Task: estimate the LDA on r2SCAN+rVV10 geometries result for a free-standing (111) slab of polar orthorhombic (Pca21) Hf0.5Zr0.5O2 with 6 cation layers (polar axis c, Hf and Zr in alternate planes, 1×2 cell, with 2 × (OH⁻ added on the positive face and H⁺ added on the negative face), doped with 1 Si for Hf per 91 Å² cell, dopants in the outermost cation layer at the polarization's negative face) (remark: the same calculation in r2SCAN+rVV10 missed its lab check).
Answer: segregation energy relative to the film center (negative = favorable) -1.265 eV per Si

Q: What does r2SCAN on r2SCAN+rVV10 geometries give for the 6-cation-layer unsupported (101) slab of anatase TiO2 (space group I41/amd) (2×1 cell with bare faces: 1 Si substituted for Ti, 39 Å² cell, dopant layer = 2nd cation layer from the surface) (remark: the same calculation in r2SCAN+rVV10 missed its lab check)?
A: The segregation energy relative to the film center (negative = favorable) is -0.077 eV per Si.